Simulation summary

| Compound | Symmetry | System | Functional | Remark | Result |
|---|---|---|---|---|---|
| uncovered (111) face of aluminum | - | C atom (bonded to H, O and 2 C) of intact adsorbed iPrOH, coverage 0.91 × 10¹⁴ cm⁻² | r²SCAN ΔSCF on r²SCAN+rVV10 geometries | not checked against measurements | initial-state part of the C 1s shift (relative to C bonded to H, O and 2 C in gaseous iPrOH, after adding the adsorbate-free surface's work function) 1.64 eV |
| amorphous In-Ga-Zn oxide (In:Ga:Zn = 2:1:1) | - | Ga atom (with a share of the trapped electrons; neighbours O at 1.86, 1.88 and 2.03 Å; nearest metal Ga at 2.48 Å; 1.64 Å from the defect) at an O vacancy holding one H (charge -1; as H on metal; the missing O was bonded to 1 In, 2 Ga and 1 Zn; nearest metals Ga at 1.6 Å, Ga at 1.6 Å, Zn at 2.1 Å, In at 2.1 Å and In at 3.7 Å) | r²SCAN ΔSCF | not checked against measurements; a learned potential made the glass; it may ionize in a larger cell; metals trap two of the electrons, and in HSE06 such forms are almost never as stable as charge +1; without the cell's charged background, about 0.2 eV higher per unit of positive charge | Ga 2p core-level binding energy shift relative to the Ga average in the defect-free film -0.35 eV |
| regular Ga–O bond, near-interface, Al$_{2}$O$_{3}$ on Al$_{0.25}$Ga$_{0.75}$N(0001) | - | 0.1 Å into the amorphous Al2O3 from interface 1, the Ga face, (0001), of Al0.25Ga0.75N against Al2O3, total charge 0, reaction: Ga-O + H2 → Ga-H + H-O | r²SCAN + transition-state theory with a kT/h prefactor | one path at one site in one model; not checked against measurements | log10 of the forward rate constant (s⁻¹) from the ZPE-corrected barrier at 125 °C 0.0; log10 of the forward rate constant (s⁻¹) from the ZPE-corrected barrier at 400 °C 5.5; log10 of the backward rate constant in s⁻¹, including ZPE correction, at 125 °C 7.3; log10 of the backward rate constant in s⁻¹, including ZPE correction, at 400 °C 9.8 |
| hydroxylated m-HfO$_{2}$($\bar{1}$11) with 2.3 terminal OH, 2.3 bridging OH and 2.3 H$_{2}$O per nm² | - | C atom (bonded to H, O and 2 C) of intact adsorbed iPrOH, coverage 0.76 × 10¹⁴ cm⁻² | HSE06 ΔSCF on r²SCAN+rVV10 geometries | not checked against measurements | C 1s core-level shift (CLS) vs. C bonded to H, O and 2 C in gas-phase iPrOH -0.33 eV |
| (100)-oriented Si$_{0.5}$Ge$_{0.5}$ in the 2×1 dimer reconstruction with one chemisorbed Cl at every dimer atom | - | surface Si atom (bonded to 3 Ge, and to O of the adsorbate; 3.3 Å below the adsorbate-free surface's top heavy atom) beside reacted RuO4 (split into O2Ru (on Ge and Si), O (on Ge and Si) and O (on Si)), coverage 0.82 × 10¹⁴ cm⁻² | HSE06 ΔSCF on r²SCAN+rVV10 geometries | its lab check passed, but had no case like this; one random arrangement of the alloy; other products may be lower | Si 2p3/2 core-level binding energy (CLBE, from the surface's pre-adsorption vacuum level, aligned to one measured peak) 106.45 eV; XPS chemical shift of Si 2p3/2 from the substrate component 1.01 eV |
| substitutional yttrium on an tungsten site in a-WSi$_{2}$ | - | averaged over sites | PBEsol on r²SCAN geometries | not checked against measurements; a learned potential made the glass; sites were chosen for an easy hop of the host's atom | E$_{m}$ (hop into adjacent W vacancy) 0.46 eV |
| amorphous In-Ga-Zn-O (In:Ga:Zn = 1:4:1) | - | O atom (bonded to 1 In and 3 Ga; to 1 In and 2 Ga without the defect; 2.65 Å from the defect) at an O vacancy holding two H (charge 0; as two H on metals; the missing O was bonded to 2 Ga and 1 Zn; nearest metals Ga at 1.8 Å, Ga at 2.4 Å, Zn at 2.6 Å, Ga at 3.0 Å and Ga at 3.6 Å) | LAK on r²SCAN geometries | such values missed their lab check; a learned potential made the glass; includes a lasting rearrangement of the glass | nuclear quadrupole coupling constant C_Q of ¹⁷O -1.66 MHz |
| ZrSiO4 | I41/amd | La on Zr's site next to a vacancy of O, charge -2, spin 1/2, about Cs symmetry, nucleus: Zr with 7 O at 2.13 to 2.32 Å, with the most spin | DFT-HSE06 | hardly checked against measurements for such a metal; much of the isotropic part may be the PAW potential's error; the isotropic part is numerically unsure by about 3 MHz; the orbital term is left out, and may be large; the isotropic part lacks core polarization | ⁹¹Zr Fermi contact term A$_{iso}$ -0.83 MHz |
| the gas-phase dissociative electron attachment e⁻ + VCl3(SMe) → VCl2(SMe)⁻ + Cl | - | - | CCSD(T)//ωB97X-D3(BJ) | not checked against measurements; a large triples correction | thermochemical threshold E$_{th}$(0 K) 1.16 eV |
| the reactant complex of the gas-phase protolysis MoO2F2 + CH3CH(CH3)OH → MoO2(CH3CH(CH3)O)F + HF | - | singlet | ωB97X-D3(BJ) | - | separation of the hydrogen and fluorine atoms between which the reaction forms a bond 2.17 Å; Mayer bond order for the hydrogen–fluorine bond established in the course of the reaction 0.00 |
| isolated Rh adatom at the A-type step (square microfacet) of Ag(111) | - | - | RPBE | the adatom is metastable, as it's lower once it enters or rearranges the surface | step attachment energy at the ascending step edge, relative to the terrace (negative if bound to the step) -0.818 eV |
| a-Ga-Zn-O (cation ratio Ga:Zn = 1:5) | - | H atom (neighbours Zn at 1.67 Å (which has 3 O), Zn at 1.74 Å (4 O), Zn at 2.22 Å (4 O); nearest O at 2.41 and 2.65 Å) at interstitial H (charge -1; as H on metal; nearest metals Zn at 1.7 Å, Zn at 1.7 Å, Zn at 2.2 Å, Zn at 2.8 Å and Zn at 3.4 Å) | LAK on r²SCAN geometries | such values missed their lab check, which had only other elements; a learned potential made the glass; usually not the lowest form at this charge | nuclear quadrupole coupling constant C_Q of ²H 0.053 MHz; η (EFG) 0.26 |
| bond-breaking step CH$_{2}$NC* → CH$_{2}$* + CN* on C54-TiSi$_{2}$(131) (a < b < c) terminated in Si/Ti | - | - | optB88-vdW//rev-vdW-DF2 | the same calculation in rev-vdW-DF2 missed its lab check | barrier height from the adsorbed reactant to the transition state 1.00 eV |
| reaction Al(C2H5)* → Al* + C2H5* on Al-terminated Al3Ti(110) precovered with 10.7 C per nm² | - | slab cell with a surface area of 1.4 nm² | rev-vdW-DF2 | this method missed its lab check on clean surfaces' barriers; the surface itself rearranges; the layer has a lower arrangement that the search missed; may include a further rebuilding of the surface | barrier height from the adsorbed reactant to the transition state 0.75 eV |
| C | Fd$\bar{3}$m, no. 227 | (Al$_{\mathrm{C}}$ + N$_{\mathrm{C}}$) complex, charge -1, spin 1/2, about Cs symmetry, nucleus: C with 4 C at 1.52 to 1.56 Å, 4.17 Å from the atom with the most spin, mean of 2 alike | DFT-HSE06 | - | ¹³C hyperfine A-tensor eigenvalue closest to zero 12.1 MHz; intermediate-magnitude principal value of the ¹³C hyperfine tensor 12.3 MHz; ¹³C hyperfine tensor eigenvalue with the largest absolute value 15.0 MHz; core contribution to A$_{iso}$(¹³C) -0.36 MHz |
| 1 ML H(fcc)/Ru(0001) | - | C atom (in a molecule with no bond to the surface; bonded to 3 H and C; one of 3 alike) of intact adsorbed AlEt3, coverage 0.99 × 10¹⁴ cm⁻² | r²SCAN+rVV10 | - | smallest bond length d(C–H) 1.09 Å; length of the longest carbon–hydrogen bond 1.10 Å; C–C bond length 1.53 Å; height relative to the topmost heavy atom of the surface before adsorption 3.9 Å |
| InP | - | (Be$_{\mathrm{In}}$ + V$_{\mathrm{P}}$) complex, charge state +2, C_3v symmetry | PBEsol at r²SCAN's lattice | the defect has a further local mode, which wasn't calculated; further local modes may be missing | Be–P separation averaged over 3 neighbours of the defect's beryllium atom (64-site supercell, single-k-point sampling) 2.168 Å |
| an extra Ni atom in amorphous SrTiO3 | - | charge +2, Fermi level at mid-gap, mean over cells' lowest sites | DD-PBE0 on r²SCAN geometries | not checked against measurements; a learned potential made the glass | insertion energy relative to an isolated Ni atom -4.22 eV |
| wurtzite AlN | P63mc | Hf on Al's site next to O on N's site, charge 0, atom: O with 3 Al at 1.79 to 2.03 Å and 1 Hf at 2.11 Å, part of the defect | HSE06 ΔSCF on r²SCAN geometries | such values missed their lab check | ΔE$_{B}$(O 1s) relative to O_N (q = +1) -2.24 eV |
| Si dangling bond (backed by three O) with added F near the interface of SiO2 on Si(001) under 1.5% biaxial tension | - | at a depth of 3.6 Å in amorphous SiO$_{2}$ from interface 2 | HISS | one site in one model; the site was built around H, so may be tight; a lower structure may be missing; not checked against measurements | defect passivation energy with chemical potentials set by F$_{2}$ molecules (Fermi energy at Si midgap, negative if exothermic) -6.44 eV; passivation reaction energy ΔE$_{r}$ (products minus reactants, HF source, 1/2 H$_{2}$ by-product, E$_{F}$ at mid-gap of Si) -3.40 eV |
| bare Ir(111) | - | Cl atom (bonded to Ir of the surface; one of 4 alike) of intact adsorbed SnCl4, coverage 0.98 per nm² | PBEsol ΔSCF on r²SCAN+rVV10 geometries | not checked against measurements; partly dissociated, with a bond stretched by over 18%; at best metastable, as a reacted form is lower | ΔBE(Cl 2p3/2) vs. Cl bonded to Sn in SnCl$_{4}$(g) (adsorbate-free surface work function Φ added) -2.99 eV |
| aqueous cleavage of the Ge-O bond of Ge(GeH3)3-OGeH3 (a cluster model of germanium's native oxide) by acid hydrolysis with H3O⁺ | - | associative attack at 1 molar etchant, with 3 more water molecules included explicitly | PBE0-D3(BJ)/SMD//B3LYP-D4 | this method missed its lab check; rough, as its top isn't a saddle | overall free-energy barrier ΔG‡ (25 °C, largest climb from the reactants or any earlier minimum) 38.3 kJ/mol; log₁₀(k$_{TST}$/s⁻¹) per bond (25 °C, [etchant] = 1 M) 6.1 |
| uncovered (110) face of molybdenum | - | band of the Si-H stretch of SiH bonded to three Mo (one mode per cell) at the reacting site before the step Cl* + SiH3* → SiH3Cl (earlier: SiH3Cl dissociates at its bond to Cl), 1.1 nm² per periodic cell | DFT-PBEsol | not checked against measurements | out-of-plane IR intensity per cell 27 km/mol |
| Si on Ga's site with added H near the interface of Al2O3 on GaN(0001) | - | depth 0.9 Å in the GaN, Ga-polar (0001) face against Al$_{2}$O$_{3}$, interface 1 | DFT-r2SCAN | one site in one model; not checked against measurements | binding energy (positive if bound) relative to interstitial H 5.1 Å into the GaN, Fermi level at the CBM of GaN 1.21 eV |